Calculations on gallium at the germanium position (Ga_Ge) (5-fold site) in La₃Pd₄Ge₄ (C2/m, No. 12) (1 in 12) with PET-OMat-S (machine-learned potential) yield a substitution energy of 0.09 eV.
Calculations on cobalt at the nickel position (Co_Ni) in CuNiP (F4̄3m, No. 216) (1 in 8) with GGA-PBEsol yield a substitution energy of 0.07 eV.
With MACE-MPA-0 (machine-learned potential), we obtain for manganese at the copper position (Mn_Cu) in AuCuZn₂ (Pmmn, No. 59) (1 in 8) a substitution energy of 0.28 eV.
With PET-OMat-S+D3(BJ) (machine-learned potential), we obtain for I substituting for S (site 3 of 3) in Hf2PtS6 (P-3m1) (1 in 24) a substitution energy of 0.83 eV.
With r2SCAN+rVV10, we obtain for tantalum at the titanium position (Ta_Ti) in titanium disilicide (P3₂12, No. 153) (1 in 9) a substitution energy of 0.03 eV.
With PET-OMat-S (machine-learned potential), we obtain for arsenic at the phosphorus position (As_P) (site 1 of 2) in La₅P₄S (C2/m, No. 12) (1 in 12) a substitution energy of 0.12 eV.
With r²SCAN, we obtain for titanium at the niobium position (Ti_Nb) in Nb₂V₃Al (P6₃/mmc, No. 194) (1 in 12) a substitution energy of 0.26 eV.
With r2SCAN+rVV10, we obtain for iron at the zinc position (Fe_Zn) (site 1 of 2) in MgCd₃Zn₂O₆ (Pm, No. 6) (1 in 4) (remark: doubtful: it includes the strain energy of another functional's geometry) a substitution energy of 0.42 eV.
With HSE06, we obtain for Sb substituting for Ge in Sr2ZrGeO6 (Fm-3m) (1 in 4) (remark: doubtful: it includes the strain energy of another functional's geometry) a substitution energy of 4.02 eV.
With r²SCAN, we obtain for Sn substituting for Al in La2PtAl (R3m) (1 in 8) a substitution energy of -0.30 eV.
Calculations on gallium at the platinum position (Ga_Pt) in Pt₂B (P6₃/mmc, No. 194) (1 in 16) with GGA-PBEsol yield a substitution energy of -0.32 eV.
With optPBE-vdW, we obtain for lead at the tin position (Pb_Sn) in Sc₂Pd₂Sn (P4/mbm, No. 127) (1 in 6) (remark: doubtful: it includes the strain energy of another functional's geometry) a substitution energy of 0.53 eV.
With AM05, we obtain for titanium at the silicon position (Ti_Si) in β-molybdenum disilicide (1 in 18) (remark: doubtful: it includes the strain energy of another functional's geometry) a substitution energy of 0.82 eV.
With HSE06, we obtain for antimony at the molybdenum position (Sb_Mo) (next to 4 S and 2 Se) in Ta₂Mo₃S₅Se₅ (P1, No. 1) (1 in 6) (remark: doubtful: it includes the strain energy of another functional's geometry) a substitution energy of 4.38 eV.
Calculations on copper at the iron position (Cu_Fe) in Nb₂Fe₃Co (P6₃/mmc, No. 194) (1 in 18) with GGA-PBEsol yield a substitution energy of 0.68 eV.
With WC, we obtain for tungsten at the magnesium position (W_Mg) (site 1 of 2) in magnesium orthovanadate (Cmce, No. 64) (1 in 6) (remark: doubtful: it includes the strain energy of another functional's geometry) a substitution energy of 4.54 eV.